Al3 Cu1 Ge2 Sc3 in P6̄2m; r2SCAN; free-carrier plasma frequency: 3.55 eV; r.m.s. Fermi speed: 4.46 ×10⁵ m/s; bulk resistivity × electron mean free path: 18.0 ×10⁻¹⁶ Ω m²; minimum plasma energy ħω_p: 2.90 eV; largest principal plasma frequency: 3.83 eV; best-axis ρλ: 15.5 ×10⁻¹⁶ Ω m²
Fe3Ni in P2/m; r2SCAN; free-carrier plasma frequency: 6.64 eV; r.m.s. Fermi speed: 5.78 ×10⁵ m/s; bulk resistivity × electron mean free path: 8.38 ×10⁻¹⁶ Ω m²; minimum plasma energy ħω_p: 6.13 eV; largest principal plasma frequency: 7.23 eV; best-axis ρλ: 6.05 ×10⁻¹⁶ Ω m²
CmRuCu in Imma; r2SCAN; free-carrier plasma frequency: 3.63 eV; r.m.s. Fermi speed: 3.61 ×10⁵ m/s; bulk resistivity × electron mean free path: 14.5 ×10⁻¹⁶ Ω m²; minimum plasma energy ħω_p: 2.68 eV; largest principal plasma frequency: 4.95 eV; best-axis ρλ: 8.12 ×10⁻¹⁶ Ω m²
Co3 Rh1 Te8 in C2/m; r2SCAN+rVV10; free-carrier plasma frequency: 4.04 eV; r.m.s. Fermi speed: 5.75 ×10⁵ m/s; bulk resistivity × electron mean free path: 18.5 ×10⁻¹⁶ Ω m²; minimum plasma energy ħω_p: 3.05 eV; largest principal plasma frequency: 4.60 eV; best-axis ρλ: 14.5 ×10⁻¹⁶ Ω m²
Ca3 Sn2 in P4/mbm; r2SCAN; free-carrier plasma frequency: 2.19 eV; r.m.s. Fermi speed: 3.56 ×10⁵ m/s; bulk resistivity × electron mean free path: 43.3 ×10⁻¹⁶ Ω m²; minimum plasma energy ħω_p: 1.13 eV; largest principal plasma frequency: 3.43 eV; best-axis ρλ: 20.6 ×10⁻¹⁶ Ω m²
Zr2Pd4Zn3 in C2/m; r2SCAN; free-carrier plasma frequency: 3.24 eV; r.m.s. Fermi speed: 4.36 ×10⁵ m/s; bulk resistivity × electron mean free path: 21.7 ×10⁻¹⁶ Ω m²; minimum plasma energy ħω_p: 2.26 eV; largest principal plasma frequency: 3.77 eV; best-axis ρλ: 16.2 ×10⁻¹⁶ Ω m²
Fe1 Nb1 Zr1 in Amm2; r2SCAN; free-carrier plasma frequency: 1.62 eV; r.m.s. Fermi speed: 1.46 ×10⁵ m/s; bulk resistivity × electron mean free path: 29.8 ×10⁻¹⁶ Ω m²; minimum plasma energy ħω_p: 0.88 eV; largest principal plasma frequency: 1.91 eV; best-axis ρλ: 21.6 ×10⁻¹⁶ Ω m²
Ru6 Sc5 Ti1 in Immm; r2SCAN; free-carrier plasma frequency: 6.20 eV; r.m.s. Fermi speed: 5.97 ×10⁵ m/s; bulk resistivity × electron mean free path: 8.39 ×10⁻¹⁶ Ω m²; minimum plasma energy ħω_p: 5.88 eV; largest principal plasma frequency: 6.75 eV; best-axis ρλ: 7.27 ×10⁻¹⁶ Ω m²
MgHfSn2 in R-3m; r2SCAN; free-carrier plasma frequency: 5.90 eV; r.m.s. Fermi speed: 9.13 ×10⁵ m/s; bulk resistivity × electron mean free path: 13.8 ×10⁻¹⁶ Ω m²; minimum plasma energy ħω_p: 2.46 eV; largest principal plasma frequency: 7.02 eV; best-axis ρλ: 10.1 ×10⁻¹⁶ Ω m²
Ir6 W1 Zr1 in P6̄m2; r2SCAN; free-carrier plasma frequency: 4.91 eV; r.m.s. Fermi speed: 5.98 ×10⁵ m/s; bulk resistivity × electron mean free path: 12.8 ×10⁻¹⁶ Ω m²; minimum plasma energy ħω_p: 4.66 eV; largest principal plasma frequency: 5.38 eV; best-axis ρλ: 10.1 ×10⁻¹⁶ Ω m²
ScPd2Zn in I4/mmm; r2SCAN; free-carrier plasma frequency: 4.95 eV; r.m.s. Fermi speed: 6.28 ×10⁵ m/s; bulk resistivity × electron mean free path: 13.2 ×10⁻¹⁶ Ω m²; minimum plasma energy ħω_p: 3.60 eV; largest principal plasma frequency: 6.89 eV; best-axis ρλ: 6.61 ×10⁻¹⁶ Ω m²
F9 Li4 Zn2 in P3̄c1; r2SCAN; free-carrier plasma frequency: 0.70 eV; r.m.s. Fermi speed: 0.55 ×10⁵ m/s; bulk resistivity × electron mean free path: 59.9 ×10⁻¹⁶ Ω m²; minimum plasma energy ħω_p: 0.64 eV; largest principal plasma frequency: 0.81 eV; best-axis ρλ: 45.5 ×10⁻¹⁶ Ω m²
Ba2Pt5Si4 in C2/m; r2SCAN; free-carrier plasma frequency: 3.22 eV; r.m.s. Fermi speed: 4.30 ×10⁵ m/s; bulk resistivity × electron mean free path: 21.6 ×10⁻¹⁶ Ω m²; minimum plasma energy ħω_p: 3.13 eV; largest principal plasma frequency: 3.36 eV; best-axis ρλ: 20.8 ×10⁻¹⁶ Ω m²
In1 N1 Ti1 Zr2 in P4/mmm; r2SCAN; free-carrier plasma frequency: 1.89 eV; r.m.s. Fermi speed: 2.64 ×10⁵ m/s; bulk resistivity × electron mean free path: 38.8 ×10⁻¹⁶ Ω m²; minimum plasma energy ħω_p: 1.60 eV; largest principal plasma frequency: 2.02 eV; best-axis ρλ: 36.0 ×10⁻¹⁶ Ω m²
Ni1 Pd1 Rh2 in P4/mmm; r2SCAN; free-carrier plasma frequency: 7.08 eV; r.m.s. Fermi speed: 4.75 ×10⁵ m/s; bulk resistivity × electron mean free path: 5.52 ×10⁻¹⁶ Ω m²; minimum plasma energy ħω_p: 6.49 eV; largest principal plasma frequency: 7.36 eV; best-axis ρλ: 5.07 ×10⁻¹⁶ Ω m²
UCoGa5 in P4/mmm; r2SCAN; free-carrier plasma frequency: 3.11 eV; r.m.s. Fermi speed: 3.62 ×10⁵ m/s; bulk resistivity × electron mean free path: 20.2 ×10⁻¹⁶ Ω m²; minimum plasma energy ħω_p: 2.87 eV; largest principal plasma frequency: 3.22 eV; best-axis ρλ: 19.9 ×10⁻¹⁶ Ω m²
Ge4 Sc2 Ta3 in P2₁/c; r2SCAN; free-carrier plasma frequency: 2.61 eV; r.m.s. Fermi speed: 3.44 ×10⁵ m/s; bulk resistivity × electron mean free path: 26.1 ×10⁻¹⁶ Ω m²; minimum plasma energy ħω_p: 2.42 eV; largest principal plasma frequency: 2.82 eV; best-axis ρλ: 22.4 ×10⁻¹⁶ Ω m²
Lu1 Ni2 O4 in Fd3̄m; r2SCAN+U; free-carrier plasma frequency: 1.65 eV; r.m.s. Fermi speed: 1.48 ×10⁵ m/s; bulk resistivity × electron mean free path: 30.4 ×10⁻¹⁶ Ω m²; degree of spin polarization of the current: 100 %
Ta2Cr4Ge3C3 in C2/c; r2SCAN; free-carrier plasma frequency: 1.71 eV; r.m.s. Fermi speed: 1.58 ×10⁵ m/s; bulk resistivity × electron mean free path: 29.0 ×10⁻¹⁶ Ω m²; minimum plasma energy ħω_p: 1.62 eV; largest principal plasma frequency: 1.89 eV; best-axis ρλ: 25.0 ×10⁻¹⁶ Ω m²
Fe5 Mn2 in P1̄; r2SCAN; free-carrier plasma frequency: 3.14 eV; r.m.s. Fermi speed: 2.57 ×10⁵ m/s; bulk resistivity × electron mean free path: 15.4 ×10⁻¹⁶ Ω m²; minimum plasma energy ħω_p: 2.98 eV; largest principal plasma frequency: 3.33 eV; best-axis ρλ: 13.5 ×10⁻¹⁶ Ω m²
Zr6Bi2P in P-62m; r2SCAN; free-carrier plasma frequency: 2.28 eV; r.m.s. Fermi speed: 2.54 ×10⁵ m/s; bulk resistivity × electron mean free path: 25.9 ×10⁻¹⁶ Ω m²; minimum plasma energy ħω_p: 2.00 eV; largest principal plasma frequency: 2.75 eV; best-axis ρλ: 16.9 ×10⁻¹⁶ Ω m²
Sr3Cu2RuO9 in P-3m1; r2SCAN+U; free-carrier plasma frequency: 1.11 eV; r.m.s. Fermi speed: 1.18 ×10⁵ m/s; bulk resistivity × electron mean free path: 50.2 ×10⁻¹⁶ Ω m²; minimum plasma energy ħω_p: 0.31 eV; largest principal plasma frequency: 1.34 eV; best-axis ρλ: 34.6 ×10⁻¹⁶ Ω m²
Al2 Ta1 Zr1 in Pnma; r2SCAN; free-carrier plasma frequency: 3.13 eV; r.m.s. Fermi speed: 4.18 ×10⁵ m/s; bulk resistivity × electron mean free path: 22.0 ×10⁻¹⁶ Ω m²; minimum plasma energy ħω_p: 2.50 eV; largest principal plasma frequency: 4.08 eV; best-axis ρλ: 12.8 ×10⁻¹⁶ Ω m²
Cd2 Tm1 in P6/mmm; r2SCAN; free-carrier plasma frequency: 5.81 eV; r.m.s. Fermi speed: 7.08 ×10⁵ m/s; bulk resistivity × electron mean free path: 11.1 ×10⁻¹⁶ Ω m²; minimum plasma energy ħω_p: 5.21 eV; largest principal plasma frequency: 6.86 eV; best-axis ρλ: 7.84 ×10⁻¹⁶ Ω m²
Pd14CuGa in Amm2; r2SCAN; free-carrier plasma frequency: 4.00 eV; r.m.s. Fermi speed: 2.91 ×10⁵ m/s; bulk resistivity × electron mean free path: 10.9 ×10⁻¹⁶ Ω m²; minimum plasma energy ħω_p: 3.08 eV; largest principal plasma frequency: 4.63 eV; best-axis ρλ: 8.19 ×10⁻¹⁶ Ω m²
PdAg3Zn4 in Pmna; r2SCAN; free-carrier plasma frequency: 6.48 eV; r.m.s. Fermi speed: 9.74 ×10⁵ m/s; bulk resistivity × electron mean free path: 12.0 ×10⁻¹⁶ Ω m²; minimum plasma energy ħω_p: 6.11 eV; largest principal plasma frequency: 6.69 eV; best-axis ρλ: 11.3 ×10⁻¹⁶ Ω m²
B2 La1 Pt6 in P6/mmm; r2SCAN; free-carrier plasma frequency: 5.31 eV; r.m.s. Fermi speed: 7.94 ×10⁵ m/s; bulk resistivity × electron mean free path: 14.6 ×10⁻¹⁶ Ω m²; minimum plasma energy ħω_p: 4.67 eV; largest principal plasma frequency: 5.60 eV; best-axis ρλ: 14.0 ×10⁻¹⁶ Ω m²
Au1 Ba1 Sn2 in C2/c; r2SCAN; free-carrier plasma frequency: 3.27 eV; r.m.s. Fermi speed: 5.80 ×10⁵ m/s; bulk resistivity × electron mean free path: 28.0 ×10⁻¹⁶ Ω m²; minimum plasma energy ħω_p: 2.71 eV; largest principal plasma frequency: 4.08 eV; best-axis ρλ: 18.4 ×10⁻¹⁶ Ω m²
Bi1 La4 S2 Se1 in P2/m; r2SCAN+rVV10; free-carrier plasma frequency: 2.75 eV; r.m.s. Fermi speed: 4.46 ×10⁵ m/s; bulk resistivity × electron mean free path: 30.1 ×10⁻¹⁶ Ω m²; minimum plasma energy ħω_p: 2.40 eV; largest principal plasma frequency: 3.08 eV; best-axis ρλ: 24.6 ×10⁻¹⁶ Ω m²
Al1 Bi2 Ti6 in P6̄2m; r2SCAN; free-carrier plasma frequency: 1.24 eV; r.m.s. Fermi speed: 2.17 ×10⁵ m/s; bulk resistivity × electron mean free path: 70.7 ×10⁻¹⁶ Ω m²; minimum plasma energy ħω_p: 0.76 eV; largest principal plasma frequency: 1.85 eV; best-axis ρλ: 30.0 ×10⁻¹⁶ Ω m²
Ir1 La1 Rh1 in Imma; r2SCAN; free-carrier plasma frequency: 3.10 eV; r.m.s. Fermi speed: 4.23 ×10⁵ m/s; bulk resistivity × electron mean free path: 22.5 ×10⁻¹⁶ Ω m²; minimum plasma energy ħω_p: 3.05 eV; largest principal plasma frequency: 3.19 eV; best-axis ρλ: 21.7 ×10⁻¹⁶ Ω m²
Ag1 Sr1 Zn1 in C2/m; r2SCAN; free-carrier plasma frequency: 4.33 eV; r.m.s. Fermi speed: 5.57 ×10⁵ m/s; bulk resistivity × electron mean free path: 16.0 ×10⁻¹⁶ Ω m²; minimum plasma energy ħω_p: 3.15 eV; largest principal plasma frequency: 5.40 eV; best-axis ρλ: 11.2 ×10⁻¹⁶ Ω m²